Calculated properties

crystal, symmetry, system, functional, energy of substitution [eV]
Al6PAsSb4, P1, "Sn incorporated on the Al sublattice (site 6 of 6), on 1 of 24 sublattice sites", PET-OMat-S (machine-learned potential), 1.0